Crystal; Symmetry; Theory; ΔE_mix vs. P63/mmc KS and P63/mmc KSe [meV atom⁻¹]
K4SeS3; P3m1; RPA@r²SCAN; 0.914